Computed values

Co3CdN (space group Pm-3m) | revPBE | total magnetic moment per atom: 0.7 μ_B/atom